DFT results

With rev-vdW-DF2, we obtain for an ordered monolayer of the carboxylic acid C13H26O2 (R-COOH → RCOO* + H*, R = dodecyl, H* on a surface anion) on bare tetragonal SrTiO3(001), TiO2-ended (3.3 molecules per square nanometre, with 1 in the computational cell) (remark: this kind of calculation missed its lab check; such tilts were far too large) a chain tilt θ_t away from the perpendicular to the surface of 55 °.
Calculations on an ordered monolayer of the aminosilane C10H12F5NSi (O-H* + R-SiMe2(NMe2) → O-SiMe2R* + HNMe2, R = pentafluorophenyl) on OH-terminated 4H-SiC(0001), one OH per outermost Si atom (2.44 molecules per square nanometre, with 1 in the computational cell) with rev-vdW-DF2 (remark: this kind of calculation missed its lab check; on the hexagonally stacked one of this polytype's two terraces; such tilts were far too large) yield a chain tilt θ_t away from the perpendicular to the surface of 48 °.